the gas-phase dissociative ionization e⁻ + SiH(NH2)3 → SiH(NH2)2⁺ + NH2 + 2 e⁻
functional: B2GP-PLYP-D3(BJ)//ωB97X-D3(BJ)
remark: not checked against measurements
thermochemical threshold energy at 0 K: 10.48 eV